formula & symmetry & case & method & result \\
\hline
AgLaSb₂ & P4/nmm, no. 129 & - & r2SCAN+rVV10 & magnetic moment 0.00 μB/atom \\
RbBe2PS & I4mm & gap: G0W0, wavelength: 589, thickness: 500 & r2SCAN with independent particles and G0W0's gap & spread of the onset of absorption between polarisations 0.17 eV; absorption coefficient at 589 nm 0.00 per μm; electronic permittivity by independent particles 4.88; Abbe number 23.3 \\
GaLiO₂ & P3₁21, no. 152 & - & r²SCAN & formation energy -2.11 eV/atom \\
CoCr₂Se₄ & C2/m, no. 12 & - & r²SCAN & density 5.98 g/cm³; cohesive energy 3.79 eV/atom \\
CoFe₃PrSi₄ & I4/mmm, no. 139 & - & r²SCAN & density 6.72 g/cm³; energy above competing phases 35 meV/atom; states at Fermi level 0.48 per eV per atom \\
CsMo₃Se₃ & P6₃/m, no. 176 & - & GGA-PBE & magnetic moment 0.00 μB/atom \\
InLi & Fd3̄m, no. 227 & compare: mixture & LDA against the same mixture & energy in LDA above the mixture of its competing phases 11 meV per atom \\
MgN₃SrV & P2₁, no. 4 & - & a learned potential, on a structure that the potential relaxed and DFT didn't & volume by a learned potential, on a structure that it relaxed and DFT didn't 14.28 Å³ per atom; formation energy by a learned potential, on a structure that it relaxed and DFT didn't -1.040 eV per atom; energy above rivals by a learned potential, on a structure that it relaxed and DFT didn't 35 meV per atom \\
Ti4Rh & I4/m & - & GGA-PBE & calculated band gap 0.00 eV \\
H₈Zr₇ & R3̄m, no. 166 & - & r²SCAN & density 5.86 g/cm³; cohesive energy 4.37 eV/atom; states at Fermi level 0.465 per eV per atom \\
PaTiU & P6₃/mmc, no. 194 & - & r²SCAN & formation energy -0.03 eV/atom \\
CCaO₃ & P2₁/m, no. 11 & - & r²SCAN & magnetic moment 0.00 μB/atom \\
Cl₃LiTi & R32, no. 155 & - & r2SCAN+U+rVV10 & formation energy -1.93 eV/atom \\
CF₃NO₃P₂ & P1, no. 1 & - & r2SCAN+D4 & volume 15.2 Å³/atom \\
CoPtTe₄ & C2/m, no. 12 & - & r2SCAN+rVV10 & magnetic moment 0.00 μB/atom \\
Br₆Cs₂KY & Fm3̄m, no. 225 & - & G0W0@r2SCAN & calculated excess of the least direct gap over the band gap by G0W0, before the exciton 0.00 eV \\